We ran r2SCAN on Mg replacing Si (Mg_Si) in β-Si3N4 (P6_3/m) (charge state -1, Cs symmetry) and found that its average Mg–N bond length over 3 bonds to the defect Mg is 1.924 Å and its total magnetic moment (spin contribution) is 1 μ_B.